DFT results

Crystal  Symmetry  expt.  Theory  Formation energy [eV per atom]
MgScInS4  P2/c  -  r2SCAN+rVV10  -1.55
HfSrO3  Pnma  formation enthalpy = -426.26 kcal/mol (298 K)  r2SCAN+rVV10  -3.71
Sn2IrCa  Cmcm  -  rev-vdW-DF2  -0.59
Mg5Sb4O15  P1  -  r2SCAN  -2.15